| compound | functional | remark | thermochemical threshold energy at 0 K [eV] |
|---|---|---|---|
| gas-phase dissociative electron attachment e⁻ + RuCpH(CO) → RuH(CO) + Cp⁻ | CCSD(T)//ωB97X-D3(BJ) | not checked against measurements; some of this molecule's thresholds have a large triples correction | 2.20 |
| the gas-phase dissociative ionization e⁻ + Sn(NMe2)4 → Sn(NMe2)3 + NMe2⁺ (rearranged) + 2 e⁻ | PBE0-D3(BJ)//ωB97X-D3(BJ) | not checked against measurements | 8.05 |
| gas-phase dissociative ionization e⁻ + LaEt2(NH2) → LaEt2 + NH2⁺ + 2 e⁻ | r2SCAN-D4//ωB97X-D3(BJ) | not checked against measurements | 14.94 |
| gas-phase ion-pair formation e⁻ + Mg(NH2)(NHtBu) → Mg(NH2)⁻ + NHtBu⁺ (rearranged) + e⁻ | CCSD(T)//ωB97X-D3(BJ) | not checked against measurements | 7.37 |
| gas-phase dissociative electron attachment e⁻ + VCl3(NHtBu) → VCl3 + NHtBu⁻ | PBE0-D3(BJ)//ωB97X-D3(BJ) | not checked against measurements | 2.26 |
| gas-phase dissociative ionization e⁻ + SbCl2(OSiMe3) → SbCl2⁺ + OSiMe3 + 2 e⁻ | B2GP-PLYP-D3(BJ)//ωB97X-D3(BJ) | not checked against measurements | 12.26 |
| gas-phase dissociative ionization e⁻ + Mo(MeCp)(CO) → Mo(MeCp) + CO⁺ + 2 e⁻ | CCSD(T)//ωB97X-D3(BJ) | not checked against measurements; some of this molecule's thresholds have a large triples correction; a ground state's spin is unsure | 16.35 |
| the gas-phase dissociative ionization e⁻ + TiCp(NH2)2 → Ti(NH2)2 + Cp⁺ + 2 e⁻ | CCSD(T)//ωB97X-D3(BJ) | not checked against measurements | 12.89 |